{"compound": "low-density non-crystalline InGaZnO4 (mass density 5.53 g/cm³)", "system": "Ga atom (neighbours O at 1.84, 1.86 and 1.91 Å; nearest metal Zn at 2.70 Å; 1.58 Å from the defect) with the most spin in its sphere at an O vacancy (charge +1; the missing O was bonded to 2 Ga and 3 Zn; nearest metals Ga at 1.6 Å, Zn at 2.3 Å, Zn at 2.4 Å, Ga at 2.4 Å and Zn at 2.4 Å)", "method": "HSE06 on r2SCAN geometries", "remark": "not checked against measurements; a learned potential made the glass; this method's Ga and In couplings were 30 to 70% too small in two measured radicals; the isotropic part lacks core polarization; this form is never the stable one in HSE06", "isotropic hyperfine coupling a_iso of gallium-69 [MHz]": 1698, "smallest-magnitude principal value of the ⁶⁹Ga hyperfine tensor [MHz]": 1633, "intermediate-magnitude principal value of the ⁶⁹Ga hyperfine tensor [MHz]": 1640, "principal ⁶⁹Ga hyperfine coupling constant of largest magnitude [MHz]": 1820}
{"compound": "Os2Al3", "space_group": "#139", "system": "disorder due to antisite defects, long-range order parameter 0.00, where 1 is ordered and 0 random, begun with parallel moments, atoms at rest, averaged over directions", "method": "PBEsol + Kubo-Greenwood", "remark": "not checked against measurements; the lattice partly rebuilt itself on relaxing; a cell changed shape, which a film might not allow", "spin-up residual resistivity (spin parallel to the initial moments) [micro-ohm cm]": 560, "residual electrical resistivity of the down-spin subband alone (initial moments taken as spin up) [micro-ohm cm]": 560}
{"compound": "an adlayer of CH3O on Ru(10-11)", "system": "0.93 nm² cell", "method": "optB88-vdW//rev-vdW-DF2", "average formation energy ΔE_form per adsorbed species at 1.1 adsorbates/nm², with gaseous CH4, H2O and H2 as references [eV]": 0.01, "average formation energy ΔE_form per adsorbed species at 3.2 adsorbates/nm², with gaseous CH4, H2O and H2 as references [eV]": 0.18, "average formation energy ΔE_form per adsorbed species at 4.3 adsorbates/nm², with gaseous CH4, H2O and H2 as references [eV]": 0.23, "average formation energy ΔE_form per adsorbed species at 6.5 adsorbates/nm², with gaseous CH4, H2O and H2 as references [eV]": 0.27, "average formation energy ΔE_form per adsorbed species at 7.6 adsorbates/nm², with gaseous CH4, H2O and H2 as references [eV]": 0.33, "average formation energy ΔE_form per adsorbed species at 8.6 adsorbates/nm², with gaseous CH4, H2O and H2 as references [eV]": 0.41}
{"compound": "TiI4 adsorbed on bare Si(100), with buckled dimers (p(2×2))", "system": "coverage 0.85 per nm², intact", "method": "r2SCAN+rVV10", "remark": "at best metastable, as a reacted form is lower in r2SCAN+rVV10", "adsorbate charge state from Bader charge analysis (net charge, electron gain negative) [e]": -0.49, "adsorption-induced vacuum level shift [eV]": 0.05, "adsorbate magnetic moment, Hirshfeld spin analysis, magnitude [Bohr magnetons]": 1.02}
{"compound": "AlH3(N(CH3)3) adsorbed on Al/Sc-terminated Al3Sc(111) precovered with 10.3 Sc per nm²", "system": "slab area 1.16 × 10⁻¹⁴ cm² per cell", "method": "r2SCAN+rVV10//rev-vdW-DF2", "remark": "the same calculation in rev-vdW-DF2 missed its lab check on clean surfaces; may include the slab's own magnetism; it may split as it lands", "E_ads (negative if bound) [eV]": -2.92}
{"compound": "amorphous InGaO_x (In/Ga = 3/1)", "system": "In atom (bonded to 6 O at 2.09 to 2.30 Å), pristine, quenched model 3", "method": "r2SCAN with semicore states", "remark": "such values missed their lab check, which had only other elements; a learned potential made the glass", "¹¹⁵In quadrupolar coupling constant C_Q [MHz]": 171}
{"compound": "α-cristobalite SiO2(101) slab terminated by 4.9 single Si–OH groups per nm² of surface", "system": "etch step (*O)3SiBr + HCl(g) → (*O)3SiCl + HBr(g) (HCl replacing Br), simulation box with 1.63 nm² in-plane area", "method": "HSE06-D3(BJ)//r2SCAN+rVV10 with a ωB97M-V cluster correction", "remark": "r2SCAN+rVV10 missed its lab check on barriers", "E(TS) − E(adsorbed reactants) [eV]": 2.25, "transition-state energy minus the sum of the isolated reactant energies [eV]": 1.79, "energy barrier for the back reaction from the adsorbed product complex [eV]": 2.14}
{"compound": "clean Si(001)-(2×1) surface", "system": "reaction GeH4(g) → GeH3* + H* (dissociative adsorption; GeH3 goes to the Ge atom and H to the Si atom) at neighbouring atoms of two dimers in one row (bare Si and bare Ge), slab model with a 2.36 nm² lateral cell", "method": "r2SCAN+rVV10", "remark": "not checked against measurements; a state with two lone dangling bonds may have a lower, spin-polarized form", "E_rxn (product vs. separated reactants) [eV]": -1.95}
{"compound": "reaction SiCl2(OH)2⁺(g) → SiCl2(OH)(g) + OH⁺(g)", "method": "ωB97M-V//ωB97X-D3(BJ)", "remark": "not checked against measurements", "ΔE of dissociation at 0 K [eV]": 7.67}
{"compound": "AlMe2(OiPr) adsorbed on TiN(111), with a full layer of O in the places of the next N, and H on one O in three", "system": "coverage 1.08 per nm², reacted: AlC5H14O (with H from the surface, on O)", "method": "vdW-DF2", "remark": "not checked against measurements; an idealized termination; counts from the monomer, though the vapour can be largely dimers; other products may be lower", "E_ads for reactive adsorption from the gas phase (negative if exothermic) [eV]": -2.05}
{"compound": "silicon oxidation by aqueous H2O2 in the cluster approximation (Si-Si bond of Si(SiH3)3-SiH3)", "system": "3 additional explicit water molecules, 1 M etchant, stepwise oxidation", "method": "LC-ωPBE-D3(BJ)/SMD//B3LYP-D4", "remark": "this method missed its lab check; in ωB97M-V/SMD it lies below a neighboring minimum, so is no barrier from that side", "Gibbs energy change at 25 °C on going from the separated reactants to transition state 1 (Si-O formation accompanied by 2 H transfers) [kJ mol⁻¹]": 104.6}
{"compound": "gaseous VCl⁺", "system": "quartet, cation of: vanadium monochloride", "method": "ωB97X-D3(BJ)", "ZPE correction [eV]": 0.031, "harmonic frequency ωe [cm^-1]": 503}
{"compound": "amorphous TiO2 film surface with an areal OH density of 4.1/nm²", "system": "reaction O-[C4H12NSi]* + MoCl5 → O-MoCl4* + [C4H12NSi]Cl* at a full inhibitor layer of bis(dimethylamino)dimethylsilane (bound by SiMe2(NMe2)2 + H* → SiC4H12N* + C2H7N; 2.0 per nm²), 1.46 nm² of surface per supercell", "method": "optB88-vdW//r2SCAN+rVV10", "remark": "not checked against measurements; one patch of a glass that a learned potential made", "transition-state level, with the zero of energy at the separated reactants [eV]": 0.05, "reaction energy before product desorption, relative to the separated reactants [eV]": -0.92}
{"compound": "hydroxylated monoclinic HfO2(-111) surface with terminal and bridging OH densities of 2.3 and 2.3 nm⁻², respectively", "system": "reaction O-Hf(NMe2)3* → O-HfH(NMe2)2* + MeN=CH2 (β-hydride elimination; following O-H* + Hf(NMe2)4 → O-Hf(NMe2)3* + HNMe2; the grafted Hf is bonded to two O of the surface), slab model with a 1.31 nm² lateral cell", "method": "HSE06-D3(BJ)//r2SCAN+rVV10", "remark": "not checked against measurements; the saddle may be that of another motion", "Ea [eV]": 2.03, "reverse barrier height with respect to the products in their adsorbed state [eV]": 0.27, "Ea,overall incl. desorption (largest energy increase from any state to a later one) [eV]": 2.53}
{"compound": "monoclinic (P21/c) ZrO2 with Mn on 6.25% of the cation sites and compensating vacancies on 3.12% of the O sites", "system": "stress-free, one quasi-random Zr30Mn2O62 cell", "method": "DFT (LDA)", "remark": "not checked against measurements", "ε∞ (mean)": 5.34}
{"compound": "[Hg(C2H8N2)(H2O)3]2+ in water", "system": "distorted square pyramidal, singlet, ligand bound by 2 amine N; ligand, in any protonation state: ethylenediamine", "method": "ωB97M-V/SMD//B3LYP-D4 with no outer waters", "E_HOMO [eV]": -10.320, "LUMO level (possibly a diffuse orbital) [eV]": -0.172, "continuum solvation energy [kJ mol⁻¹]": -853.6, "magnitude of the dipole moment with the center of mass as origin [D]": 5.76}